According to DFT (r2SCAN), Zr2RuIn (P4/mmm) (at 4 GPa) has a dilatation ΔV/V of -3.116 %.
At the optB88-vdW level, SnSi7C8 (P-4m2) (remark: doubtful) shows an average electron effective mass of 0.37 m₀.